At the HSE06+D3(BJ) level, a 2D form of CdHgTe₂ (space group P2₁/c, No. 14) (1 layer) shows an average electron effective mass of 0.13 m₀.

At the rVV10 level, NaAgTeI₆ (space group R3, No. 146) shows an average electron effective mass of 1.06 m₀.